When tetrakis(tert-butoxo)hafnium adsorbed on a full inhibitor layer of acetic acid (bound by AcOH + NH2* → C2H3O2* + NH3; 4.3 per nm²) on amorphous Si3N4 film surface with NH2 and NH site densities of 4.3 and 4.3 nm⁻², respectively (1.16 nm² cell) is calculated with rev-vdW-DF2//r²SCAN+rVV10 (remark: not checked against measurements; crowded by its periodic images; one patch of a glass that a learned potential made; the slab has a lower form), the molecular adsorption energy, E(surface + molecule) − E(surface) − E(molecule) is -0.76 eV. When tetrakis(dimethylamido)hafnium adsorbed on a full inhibitor layer of butylphosphonic acid (bound by BuPO3H2 → PC4H10O3* + ½ H2; 5.9 per nm²) on clean Mo(110) (1.54 nm² cell) is calculated with rev-vdW-DF2//r²SCAN+rVV10 (remark: not checked against measurements), the molecular adsorption energy, E(surface + molecule) − E(surface) − E(molecule) is -0.48 eV. When H2 adsorbed on a full inhibitor layer of butylphosphonic acid (bound by BuPO3H2 + OH* → PC4H10O3* + H2O; 3.4 per nm²) on a-SiO2 with a surface OH coverage of 4.1 per nm² (1.45 nm² cell) is calculated with rev-vdW-DF2//r²SCAN+rVV10 (remark: r2SCAN+rVV10 missed its lab check on layers' densities and losses; one patch of a glass that a learned potential made; the slab has a lower form), the molecular adsorption energy, E(surface + molecule) − E(surface) − E(molecule) is -0.11 eV. When tetrakis(dimethylamido)hafnium adsorbed on a full inhibitor layer of aniline (bound by aniline + OH* → C6H6N* + H2O; 4.3 per nm²) on a-InGaZnO4 with a surface OH coverage of 6.9 per nm² (1.16 nm² cell) is calculated with HSE06-D3(BJ)//r²SCAN+rVV10 (remark: not checked against measurements; one patch of a glass that a learned potential made; the slab has a lower form), the molecular adsorption energy, E(surface + molecule) − E(surface) − E(molecule) is -0.86 eV.